DFT results

Task: estimate the rev-vdW-DF2 result for the elementary step Al(CH3)2Cl* → Al(CH3)Cl* + CH3* on CoAl(110) (Al/Co termination) precovered with 6.6 Cl per nm² (slab area 0.91 × 10⁻¹⁴ cm² per cell) (remark: the program warned about an electronic state; the layer rearranges into a higher form than its reference, and a lower one may exist).
Answer: Al–C distance in the transition state, breaking bond 2.42 Å, imaginary frequency of the transition state (magnitude, rigid slab) 62 cm-1, net Bader charge of the adsorbate at the transition state -0.03 e and ZPE correction to E_a,fwd -0.02 eV

Task: estimate the rev-vdW-DF2 result for Al(CH3)2Cl* dissociation to Al(CH3)Cl* + CH3* on the Al termination of θ-CuAl2(001) at a precoverage of 6.8 I atoms nm⁻² (slab area 1.46 × 10⁻¹⁴ cm² per cell) (remark: the saddle has no imaginary mode on a rigid slab; the surface itself rearranges; the layer rearranges into a higher form than its reference, and a lower one may exist).
Answer: Al–C distance in the transition state, breaking bond 2.75 Å, net Bader charge of the adsorbate at the transition state -0.16 e and ZPE correction to E_a,fwd 0.01 eV